Computed values

Ba2ZrTiO6 [P4mm], biaxially strained by -1.2% in the (001) plane by MACE-MPA-0+D3(BJ) (machine-learned potential) -> strain energy 4.160 meV per atom, average in-plane stress (σ_xx + σ_yy)/2 (tensile > 0) -3.657 GPa
AgBiO2 [R-3m], ε_biax = +1.5% in the (0001) plane, all other strains zero by PET-MAD-S 1.6+D3(BJ) (machine-learned potential) -> strain energy 4.533 meV per atom, average in-plane stress (σ_xx + σ_yy)/2 (tensile > 0) 2.583 GPa
Sc2O3 [R-3c], +2% uniaxial strain along [0001], other dimensions held by CHGNet 0.3.0 (machine-learned potential) -> strain energy 3.015 meV per atom, uniaxial stress (+ tensile, − compressive) 4.070 GPa
Ta5N6 [P63/mcm], ε_biax = +2% in the (0001) plane, all other strains zero by PBEsol -> strain energy 19.20 meV per atom, average in-plane stress (σ_xx + σ_yy)/2 (tensile > 0) 13.64 GPa
W2Mo3 [C2/m], uniaxial [001] strain of -1% by EAM (force field) -> strain energy 1.731 meV per atom, uniaxial stress (+ tensile, − compressive) -3.553 GPa
Al3B5C [Amm2], biaxially strained by -1.5% in the (001) plane by PET-OMAD-S (machine-learned potential) -> strain energy 5.127 meV per atom, average in-plane stress (σ_xx + σ_yy)/2 (tensile > 0) -6.775 GPa
Na3HF2 [C2/m], uniaxial [100] strain of -1.6% by PBE -> strain energy 0.877 meV per atom, uniaxial stress (+ tensile, − compressive) -1.042 GPa
CdGa2GeN4 [I-4], biaxially strained by -1.5% in the (001) plane by SevenNet-l3i5 (machine-learned potential) -> strain energy 3.635 meV per atom, average in-plane stress (σ_xx + σ_yy)/2 (tensile > 0) -3.124 GPa
Pb4SSeTe2 [Pmm2], biaxially strained by -1.6% in the (001) plane by GFN1-xTB (tight binding) -> strain energy 6.341 meV per atom, average in-plane stress (σ_xx + σ_yy)/2 (tensile > 0) -2.302 GPa
tsumoite (BiTe), biaxially strained by -3% in the (0001) plane by GFN1-xTB (tight binding) -> strain energy 8.997 meV per atom, average in-plane stress (σ_xx + σ_yy)/2 (tensile > 0) -1.554 GPa
L12 Ni3Fe [Pm-3m], +1% biaxial strain in the (001) plane by EAM (force field) -> strain energy 0.991 meV per atom, average in-plane stress (σ_xx + σ_yy)/2 (tensile > 0) 1.380 GPa
Li4AgInSn2 [R-3m], +1.5% axial strain along [11-20] at fixed cross-section by PET-OMat-S (machine-learned potential) -> strain energy 0.897 meV per atom, uniaxial stress (+ tensile, − compressive) 1.020 GPa
InGa2P3 [I-4m2], [100], [001] shear strain component = +4.5% by GFN1-xTB (tight binding) -> strain energy 6.697 meV per atom, shearing stress 2.039 GPa
Co4GeSi3 [R3], biaxially strained by -2% in the (10-10) plane by GFN1-xTB (tight binding) -> strain energy 8.765 meV per atom, average in-plane stress (σ_xx + σ_yy)/2 (tensile > 0) -6.172 GPa
LiIO3 [P63], biaxially strained by +2% in the (0001) plane by PW91 -> strain energy 3.679 meV per atom, average in-plane stress (σ_xx + σ_yy)/2 (tensile > 0) 2.276 GPa
Mn3Ir [P63/mmc], -2.25% axial strain along [1-100] at fixed cross-section by PET-OMAD-S (machine-learned potential) -> strain energy 9.321 meV per atom, uniaxial stress (+ tensile, − compressive) -12.35 GPa
Na2TeO3 [Pma2], uniaxial [100] strain of +1.5% by PET-OMAD-S (machine-learned potential) -> strain energy 0.913 meV per atom, uniaxial stress (+ tensile, − compressive) 1.230 GPa
ZnCd3Te4 [P-43m], uniaxial [110] strain of -3.6% by MACE-MPA-0 (machine-learned potential) -> strain energy 5.594 meV per atom, uniaxial stress (+ tensile, − compressive) -1.444 GPa
alpha-SnCN2H5I3 [Amm2], +3% axial strain along [010] at fixed cross-section by SevenNet-l3i5 (machine-learned potential) -> strain energy 0.704 meV per atom, uniaxial stress (+ tensile, − compressive) 0.333 GPa
Mg2GaVP4 [I-4], ε_biax = +2% in the (100) plane, all other strains zero by PET-OMAD-S (machine-learned potential) -> strain energy 7.506 meV per atom, average in-plane stress (σ_xx + σ_yy)/2 (tensile > 0) 2.641 GPa
WSe2, two-dimensional (2D) nanosheet, biaxial strain ε_∥ = +2% by PET-OMat-S (machine-learned potential) -> strain energy 10.62 meV per atom, mean in-plane stress (σ_xx + σ_yy)/2 (negative in compression) 2.598 N/m
BaPbZr2O6 [I4mm], uniaxial [100] strain of -0.5% by MACE-MPA-0 (machine-learned potential) -> strain energy 0.219 meV per atom, uniaxial stress (+ tensile, − compressive) -0.916 GPa
Ta2O5 [Pmmn], biaxially strained by +2.25% in the (001) plane by PBE (remark: doubtful: it includes the strain energy of another functional's geometry) -> strain energy -11.76 meV per atom
BaLaCuBO5 [P4bm], [001], [100] shear strain component = +3% by PET-OMat-S (machine-learned potential) -> strain energy 1.472 meV per atom, shearing stress 1.172 GPa
C, two-dimensional (2D) nanosheet, -1.5% uniaxial strain along the shortest lattice vector by PBE -> strain energy 7.346 meV per atom, in-plane uniaxial stress (+ tensile, − compressive) -5.364 N/m
WN2 [P63/mmc], uniaxial [0001] strain of -1.2% by PBE -> strain energy 3.823 meV per atom, uniaxial stress (+ tensile, − compressive) -10.34 GPa
In3PSb2 [Imm2], +1.5% axial strain along [100] at fixed cross-section by MACE-MPA-0 (machine-learned potential) -> strain energy 1.780 meV per atom, uniaxial stress (+ tensile, − compressive) 1.153 GPa
CsSnBr2I [Amm2], uniaxial [001] strain of +2% by PET-MAD-S 1.6 (machine-learned potential) -> strain energy 1.228 meV per atom, uniaxial stress (+ tensile, − compressive) 0.465 GPa
TaO2F [P4/mmm], uniaxial [001] strain of -2.4% by PBE -> strain energy 10.42 meV per atom, uniaxial stress (+ tensile, − compressive) -8.906 GPa
Zn2AsBr [R3m], uniaxial [11-20] strain of +2.25% by LDA -> strain energy 2.170 meV per atom, uniaxial stress (+ tensile, − compressive) 1.389 GPa
zinc-blende InP [F-43m], +2% biaxial strain in the (001) plane, other dimensions held by LDA -> strain energy 9.282 meV per atom, average in-plane stress (σ_xx + σ_yy)/2 (tensile > 0) 2.859 GPa
Hf2TiSiO8 [Cmm2], biaxially strained by -2% in the (100) plane by PET-OMat-S (machine-learned potential) -> strain energy 16.87 meV per atom, average in-plane stress (σ_xx + σ_yy)/2 (tensile > 0) -12.95 GPa